First-principles data

| Formula | Symmetry | System | Method | Energy relative to the unstrained cell [meV/atom] | Mean in-plane stress, positive in tension [GPa] |
|---|---|---|---|---|---|
| BaSrNb4O12 | P2/m | +2.4% biaxial strain in the (100) plane, other dimensions held | PET-OMat-S (machine-learned potential) | 12.90 | 5.686 |
| C6H2B2Cl2Se4 | P-1 | biaxially strained by -1% in the (001) plane | PET-OMAD-S+D3(BJ) (machine-learned potential) | 0.269 | -0.208 |